Calculated properties

Cl/Ge(110), reaction H(g) + Cl* → HCl(g) (abstraction by a radical) at a surface Ge atom, cell cross-section 1.36 nm² parallel to the surface by transition-state theory on RPBE//r2SCAN+rVV10 (remark: r2SCAN+rVV10 missed its lab check on barriers; includes the strain of a crowded layer) => log₁₀ of the rate of crossing the barrier from the gas, per free site, in s⁻¹, at p = 1 Torr and T = 300 °C 5.7